{"compound": "AlCl3/α-quartz SiO2(0001) (9.7 F nm⁻²)", "system": "adsorbed as the whole molecule, 0.70 per square nanometre", "method": "r²SCAN+rVV10", "shortest bond from adsorbate Al to surface F [Å]": 1.96, "largest change in Al-Cl bond length on adsorption [Å]": 0.028}
{"compound": "AlMe3 adsorbed on TiN(111), with a full layer of F in the places of the next N", "system": "adsorbed as the whole molecule, 1.08 per square nanometre", "method": "r²SCAN+rVV10", "remark": "an idealized termination", "shortest bond from adsorbate Al to surface F [Å]": 2.26}
{"compound": "AlCl3 on fluorinated rutile GeO2(110) (5.6 terminal F and 5.6 bridging F per nm²)", "system": "adsorbed as the whole molecule, 0.93 per square nanometre", "method": "r²SCAN+rVV10", "remark": "the gap nearly closes, so it's sensitive to the cell and method; at best metastable, as a reacted form is lower in r2SCAN+rVV10", "shortest bond from adsorbate Al to surface F [Å]": 1.90, "largest change in Al-Cl bond length on adsorption [Å]": 0.043}
{"compound": "AlMe3 adsorbed on fluorinated rutile SnO2(110), with 4.7 terminal F and 4.7 bridging F per nm²", "system": "coverage 0.78 per nm², reacted: its Al on 2 F, rearranged, and in the adsorbate 1 Al-C bond opened and 1 C-C bond formed", "method": "r²SCAN+rVV10", "remark": "electrons probably enter the slab's conduction band, so it's sensitive to the cell and method", "shortest bond from adsorbate Al to surface F [Å]": 1.71}